First-principles data

LuCu4Al8 intermetallic (I4/mmm, No. 139), cell and coordinates from the r²SCAN meta-GGA by r2SCAN + Boltzmann transport with a constant mean free path (remark: this method missed its lab check; the bands' parts of the mean Hall coefficient nearly cancel, so unequal scattering could change even its sign) -> apparent carrier density from the size of the mean Hall coefficient at 295 K 6.80 ×10²² cm⁻³, Hall mobility at 295 K per nm of mean free path 0.540 cm²/(V s)